Crystal, Symmetry, System, Method, Remark, Substitution energy E_sub [eV]
nickel titanium tantalum oxide NiTiTa2O8, Imm2, "Mo incorporated on the Ta sublattice (site 2 of 2), 1 in 6", vdW-DF-C09, doubtful: it includes the strain energy of another functional's geometry, 3.26
rock-salt SnAs, Fm-3m, "Si substituting for As, 1 in 16", PET-MAD-S 1.6 (machine-learned potential), -, 0.97
ZrAl3, C2/m, "Hf substituting for Zr, 1 in 8", PET-OMAD-S (machine-learned potential), -, 0.39
yttrium scandium tantalum oxide YScTa2O8, P2, "Hf incorporated on the Sc sublattice, 1 in 4", SevenNet-0+D3(BJ) (machine-learned potential), -, 0.09
CrH2, Fm-3m, "Zr substituting for Cr, 1 in 8", PET-OMat-S (machine-learned potential), not the ground state, -1.58
Ir-Cu-Al compound IrCu5Al6, Pmmm, "Au incorporated on the Cu sublattice (next to 8 Al, 5 Cu and 1 Ir), 1 in 10", PBE, doubtful: it includes the strain energy of another functional's geometry, -0.06
lithium osmium copper oxide LiOs2CuO6, R32, "Ni incorporated on the Cu sublattice, 1 in 4", PBE, -, 0.05
W-Mo-Al compound WMoAl10, P312, "Fe incorporated on the Al sublattice (site 5 of 5), 1 in 40", PET-OMat-S (machine-learned potential), -, 0.61
indium gallium aluminum phosphide InGaAlP3, P3m1, "Sn incorporated on the In sublattice, 1 in 4", PET-OMat-S (machine-learned potential), -, 0.57
rhombohedral tungsten disulfide, -, "Se incorporated on the S sublattice (site 1 of 2), 1 in 24", r2SCAN+rVV10+SOC, doubtful: it includes the strain energy of another functional's geometry, 0.58
cadmium mercury telluride Cd3Hg2Te5, Cm, "In incorporated on the Cd sublattice (site 3 of 3), 1 in 9", SevenNet-l3i5 (machine-learned potential), -, 0.29
indium gallium antimonide In2GaSb3, P3m1, "Sn incorporated on the In sublattice (site 1 of 2), 1 in 8", PBE, doubtful: it includes the strain energy of another functional's geometry, 0.50